Simulation summary

When orthorhombic Ca2GaInS5 (space group Cmc2_1) is calculated with r2SCAN, the 5s-projected electron count per In site in the occupied bands is 0.9, the centroid of the occupied In 5s PDOS (E_VBM = 0) is -5.78 eV, the 5p-projected electron count per In site in the occupied bands is 1.6, the 4s-projected electron count per Ga site in the occupied bands is 0.9, the centroid of the occupied Ga 4s PDOS (E_VBM = 0) is -7.44 eV and the 4p-projected electron count per Ga site in the occupied bands is 1.7.